Computed values

HfZrSe2 in Pmmn / r2SCAN+rVV10 / ρ_calc 8.96 g/cm³ / ΔE vs. competing phases 280 meV per atom / E_coh per atom 5.72 eV per atom / N(EF) 0.17 per eV per atom
vanadium copper phosphide (VCu₃P₂) in No. 115 / r2SCAN+rVV10 / ρ_calc 6.10 g/cm³ / E_coh per atom 4.33 eV per atom / N(EF) 0.315 per eV per atom
zinc aluminum tantalum sulfide (ZnAl₂TaS₆) in No. 166 / r2SCAN+rVV10 / ρ_calc 4.13 g/cm³ / ΔE vs. competing phases 122 meV per atom / E_coh per atom 4.69 eV per atom / N(EF) 0.24 per eV per atom
Mg3 N1 Sb1 in No. 166 / r²SCAN / ρ_calc 4.07 g/cm³ / ΔE vs. competing phases 35 meV per atom / E_coh per atom 3.21 eV per atom
sodium ruthenium oxide (NaRuO₃) in No. 167 / r²SCAN / ρ_calc 5.31 g/cm³ / ΔE vs. competing phases 40 meV per atom / E_coh per atom 4.55 eV per atom
Ge1 O2 Zr2 in No. 63 / r²SCAN / ρ_calc 6.34 g/cm³ / ΔE vs. competing phases 112 meV per atom / E_coh per atom 6.67 eV per atom / N(EF) 0.17 per eV per atom
ferric fluoride in No. 12 / r2SCAN+U / ρ_calc 4.30 g/cm³ / ΔE vs. competing phases 235 meV per atom; vs measured: FeF3 (hexagonal): density 3.52 g/cm³
bismuth magnesium oxide (Bi₂Mg₄O₉) in No. 165 / r²SCAN / ρ_calc 6.36 g/cm³ / ΔE vs. competing phases -8 meV per atom / E_coh per atom 4.50 eV per atom